Simulation summary

Calculations on a (10-10)-oriented trigonal MnFeGe surface [P-3m1] (half a plane of Mn termination above FeGe) with r²SCAN yield a m_loc of the uppermost Mn sites of 3.79 Bohr magnetons and a m_loc of the uppermost Fe sites of 2.62 Bohr magnetons.
Calculations on a (100)-oriented cubic manganese hexafluorotitanate surface [Fm-3m] (F termination above MnTiF4) with r²SCAN+U yield a m_loc of the uppermost Mn sites of 4.16 Bohr magnetons.